CuAl3 [#221]
functional: SevenNet-0 (machine-learned potential)
formation energy: -0.03 eV/atom

FeNi4 [#71]
functional: vdW-DF-cx
density of states within about 0.2 eV of the Fermi level: 1.158 states/eV per atom
spin polarisation near the Fermi level: -69.68 %
largest spin moment on one atom: 2.537 μB

Cu2SnBi [#187]
functional: PBE+D3
density of states within about 0.2 eV of the Fermi level: 0.403 states/eV per atom

PbSi2C3 [#44], (100) slab, 8.2 Å film
functional: PET-OMat-S (machine-learned potential)
surface energy: 1.92 J/m2

Ni [#166], neutral H interstitial (H_{i}), under +1.6% of biaxial strain in the (111) plane, 27-atom cell
functional: PW91
density of states within about 0.4 eV of the Fermi level: 1.547 states/eV per atom
spin polarisation near the Fermi level: -64.55 %
net spin moment of the cell: 16.37 μB
largest spin moment on one atom: 0.651 μB

ordered PbHf0.5Ti0.5O3 [#25], neutral O monovacancy (V_{O}) (next to 1 Hf and 1 Ti), 40-atom cell, from the pure elements
functional: GGA-PBEsol
formation energy: 5.03 eV

ordered Zn0.5Cd0.5TiO3 [#146]
functional: GGA-PBE
remark: doubtful: it includes the strain energy of another functional's geometry
formation energy: -2.29 eV/atom

Co2NiSi6 [P-3m1], neutral Si-on-Ni antisite, 36-atom cell
functional: GGA-PBEsol
density of states within about 0.4 eV of the Fermi level: 0.252 states/eV per atom

PtBi2 [#139]
functional: MACE-MPA-0 (machine-learned potential)
remark: without LO-TO splitting
highest zone-center phonon: 89 cm-1

marcasite FeS2
functional: HSE06
calculated band gap: 2.11 eV

SnSi2HfO8 [#47]
functional: revTPSS
remark: doubtful: it includes the strain energy of another functional's geometry
energy of mixing from Sn3HfO8 and Si3HfO8 in the Pmmm structure: 17.21 meV/atom

ZrNbN2 [#51]
functional: GGA-PBEsol
density of states within about 0.4 eV of the Fermi level: 0.397 states/eV per atom

TaWS4 [#164], As atom occupying a S lattice site (As_{S}) (site 4 of 4), 4.17% As
functional: rev-vdW-DF2
density of states within about 0.4 eV of the Fermi level: 0.355 states/eV per atom

rock-salt SnSe [#225], (001) slab, 6.0 Å film
functional: GGA-PBEsol
remark: doubtful: it includes the strain energy of another functional's geometry
surface energy: 0.18 J/m2

w-BN, (10-10) slab, 6.6 Å film
functional: GGA-PBEsol
calculated band gap: 4.26 eV
experiment: bulk BN (hexagonal, P63/mmc): band gap 5.97 eV (single crystal)

Co3NiSi8 [#221], Ga atom occupying a Si lattice site (Ga_{Si}), 1 in 16
functional: GGA-PBEsol
density of states within about 0.4 eV of the Fermi level: 0.326 states/eV per atom

ordered Al0.2Ga0.8As0.2Sb0.8 [#8]
functional: PET-OMAD-S (machine-learned potential)
longitudinal speed of sound in a polycrystal: 4.131 km/s
transverse speed of sound in a polycrystal: 2.357 km/s
elastic Debye temperature: 258.7 K

CsCl-type AlFe, (110) slab, 4.0 Å film
functional: PET-OMat-S (machine-learned potential)
surface energy: 1.66 J/m2

Zr, (10-10) slab, about 11 Å thick, with Ti for the outermost Zr
functional: GGA-PBEsol
density of states within about 0.2 eV of the Fermi level: 1.552 states/eV per atom
spin polarisation near the Fermi level: 13.30 %
largest spin moment on one atom: 0.672 μB

TaPtSe4 [#164], In atom occupying a Pt lattice site (In_{Pt}), 1 in 4
functional: r²SCAN
remark: doubtful: it includes the strain energy of another functional's geometry
substitution energy: 0.45 eV

SnS2, 2D form
functional: HSEsol
ionization potential: 7.45 eV

ZrTiNbN3 [P3m1]
functional: r²SCAN
calculated band gap: 0.00 eV

ordered Hf0.5Ti0.5Si2 [#22], (110) slab, 4.3 Å film
functional: RPBE
work function: 3.26 eV

Al2InGaP3As [Cm]
functional: GFN1-xTB (tight binding)
volume: 22.7 Å³/atom